Simulation summary

According to r2SCAN, Al2NP (No. 164) has a theoretical density of 3.545 g/cm^3, a ⟨dNN⟩ of 2.197 Å, an a-axis lattice constant of 2.972 Å, a c lattice constant of 6.058 Å and an average of the 3 shortest interatomic distances from the Al site of 2.092 Å.